First-principles data

PBEsol run on NbPtSi (Pnma), (110) surface plane, film thickness 6.6 Å (remark: doubtful: this method may have relaxed the cell to another structure than the given one) finished: D(E) averaged from about 0.2 eV below to about 0.2 eV above EF = 0.737 states/eV per atom